Calculated properties

VW (space group Pm-3m) was studied in GGA-PBEsol, where its average DOS within approximately ±0.4 eV of the Fermi level equals 0.768 states/eV per atom, its isotropically averaged Drude plasma energy equals 7.872 eV, its direction-averaged ρλ equals 5.873 10⁻¹⁶ Ω m² and its ΔE_mix vs. Im-3m V and Im-3m W equals -83.07 meV/atom.

half-Heusler MgCuSb (space group F-43m) was studied in LAK, where its average DOS within approximately ±0.4 eV of the Fermi level equals 0.113 states/eV per atom.

Within GGA-PBEsol, a neutral Se vacancy in NiTeSe (space group P3m1) (27-atom cell) is found to have an average DOS within approximately ±0.4 eV of the Fermi level of 0.515 states/eV per atom.

Within DFT-LDA, a manganese-for-tantalum substitution in TaMoC2 (space group P-6m2) (site fraction 1/9) is found to have an average DOS within approximately ±0.4 eV of the Fermi level of 0.422 states/eV per atom.

In2SbBi (space group P4mm) was studied in PBEsol+D3 (remark: doubtful), where its average DOS within approximately ±0.4 eV of the Fermi level equals 0.277 states/eV per atom.

Within DFT-LDA, L10 PdPt (remark: doubtful) is found to have an average DOS within approximately ±0.4 eV of the Fermi level of 1.469 states/eV per atom and a ΔE_mix vs. Fm-3m Pt and Fm-3m Pd of -33.56 meV/atom.

An aluminum-for-germanium substitution in ordered TiGe0.5Si1.5 (space group C2221) (site fraction 1/4) was studied in GGA-PBEsol, where its average DOS within approximately ±0.4 eV of the Fermi level equals 0.394 states/eV per atom.

LuTiB2O6 (space group R-3) was studied in GGA-PBE (remark: doubtful), where its average DOS within approximately ±0.4 eV of the Fermi level equals 0.319 states/eV per atom and its spin polarization near EF equals 99.46 %.